r²SCAN predicts that Sc$_4$CoSb$_4$ [P-43m] has a net magnetic moment μ of 0.00 μ_B/atom.

r²SCAN gives the (210) surface of ScTiRh2SbTe [P-4m2] (remark: may be polar) a surface energy σ of 1.49 J m-2.

r²SCAN predicts that MgSc$_4$Al$_6$O$_{16}$ [C2] has a ρ of 3.61 g/cm^3, an E$_{hull}$ (compound itself excluded from the hull) of 122 meV atom⁻¹ and an atomisation energy per atom of 6.52 eV per atom.

r²SCAN gives Th3P4-type Zr$_3$N$_4$ a net magnetic moment μ of 0.00 μ_B/atom.